{"compound": "Ir2 Pb3 Ru1 Sc3", "space_group": "P6̄2m", "method": "PET-OMAD-S (machine-learned potential)", "G_VRH [GPa]": 59.42, "Hill-averaged Young's modulus [GPa]": 153.4, "c11 [GPa]": 220.9, "c12 [GPa]": 112.5, "c13 [GPa]": 72.38, "c33 [GPa]": 166.7}
{"compound": "HfMn3Ga8", "space_group": "P3m1", "method": "MS1", "remark": "doubtful: it includes the strain energy of another functional's geometry", "ΔE_f [eV/atom]": 0.0}
{"compound": "Au2HgSiSSe3", "space_group": "Cm", "method": "optB88-vdW+U", "computed band gap [eV]": 0.4}
{"compound": "Ir8Ni", "space_group": "I4/mmm", "system": "at 10 GPa", "method": "DFT (r2SCAN)", "lattice parameter a [angstrom]": 8.035, "c-axis length [angstrom]": 3.791, "density [g/cm3]": 21.66, "avg. NN distance r_NN [angstrom]": 2.675, "shortest Ni–neighbor distance in the first coordination shell [angstrom]": 2.673, "d_max from Ni to its first coordination shell [angstrom]": 2.680}